First-principles data

compound & space group & method & result \\
\hline
Y₂TeI₄ & P2₁/m & HSE06 hybrid DFT & theoretical smallest valence-to-conduction band separation at the same k-point 2.03 eV \\
Sn₅Mg₂ & I4̄m2 & r2SCAN meta-GGA & formation energy 0.06 eV atom⁻¹ \\